* Rb2MgGaSb2 (Ibam): r2SCAN+rVV10 principal component of the electric field gradient at the rubidium site 0.88 ×10²¹ V/m², asymmetry parameter η of the Rb EFG tensor 0.19, magnitude of C_Q(Rb) 2.85 MHz, frequency of the uppermost Rb NQR line 1.44 MHz, principal component of the electric field gradient at the magnesium site 0.20 ×10²¹ V/m², asymmetry parameter η of the Mg EFG tensor 0.98
* FeCo2Rh9 (P4/mmm): r2SCAN principal component of the electric field gradient at the iron site -0.75 ×10²¹ V/m², asymmetry parameter η of the Fe EFG tensor 0.00, principal component of the electric field gradient at the cobalt site 0.36 ×10²¹ V/m², asymmetry parameter η of the Co EFG tensor 0.00, magnitude of C_Q(Co) 3.63 MHz, frequency of the uppermost Co NQR line 0.778 MHz
* Hf₄ZrCu (P4/mmm): r2SCAN principal component of the electric field gradient at the zirconium site -2.26 ×10²¹ V/m², asymmetry parameter η of the Zr EFG tensor 0.00, magnitude of C_Q(Zr) 9.61 MHz, frequency of the uppermost Zr NQR line 2.88 MHz, principal component of the electric field gradient at the copper site -3.69 ×10²¹ V/m², asymmetry parameter η of the Cu EFG tensor 0.00
* Y₂ScGa₉ (P4/mmm): r2SCAN principal component of the electric field gradient at the yttrium site 1.00 ×10²¹ V/m², asymmetry parameter η of the Y EFG tensor 0.00, principal component of the electric field gradient at the scandium site -0.87 ×10²¹ V/m², asymmetry parameter η of the Sc EFG tensor 0.00, magnitude of C_Q(Sc) 4.63 MHz, frequency of the uppermost Sc NQR line 0.992 MHz